Relaxed structures from a DFT study of cleavage through a sheet of Mn on Cu sites in the (111) plane of Cu (Fm-3m); 6.03 Mn per nm² or 1 per 3 primitive cells of the plane, neutral cell, cut between atomic planes 2.06 Å apart

They can include metastable forms, forms that only their symmetry keeps from distorting, and reference structures, such as a clean host or a free molecule. Many lattices were held, and may come from another functional. Learned potentials proposed many of the starting structures, and made any amorphous part.

A slab (20 Cu and 1 Mn atoms, net moment 4.5 μB), relaxed in r2SCAN with the first 3 atoms held:
21
Lattice="3.7901 -2.1882 0 3.7901 2.1882 0 0 0 24.9" pbc="T T F"
Cu 2.527 -1.459 12.439
Cu 1.264 0.729 12.439
Cu 3.791 0.729 12.439
Cu 2.527 -1.459 6.291
Cu 1.264 0.729 6.291
Cu 3.791 0.729 6.291
Cu 1.264 -0.73 8.334
Cu 3.791 -0.73 8.334
Cu 2.527 1.458 8.334
Cu 0.001 0 10.384
Cu 2.527 0 10.384
Cu 5.054 -0.001 10.384
Cu 3.79 -0.73 14.498
Cu 2.528 1.458 14.498
Cu 5.054 1.457 14.498
Cu 0.012 0.006 16.553
Cu 2.516 0.006 16.553
Cu 5.054 -0.014 16.553
Cu 2.527 -1.459 18.568
Cu 3.791 0.729 18.568
Mn 1.264 0.729 18.881

A periodic cell of the crystal with a sheet of the guest (Cu20Mn, net moment 4.2 μB), relaxed in r2SCAN with its height free:
{"group": "C2/m", "cell": {"a": 4.376, "b": 7.58, "c": 14.624, "beta": 95.72}, "sites": [["Cu", "4h", 0, 0.3333, 0.5], ["Cu", "4i", 0.0715, 0.5, 0.2127], ["Cu", "4i", 0.1432, 0, 0.9294], ["Cu", "4i", 0.212, 0.5, 0.6451], ["Cu", "8j", 0.0708, 0.1663, 0.2127], ["Cu", "8j", 0.1428, 0.3333, 0.9289], ["Cu", "8j", 0.2162, 0.168, 0.6452], ["Mn", "2c", 0, 0, 0.5]]}
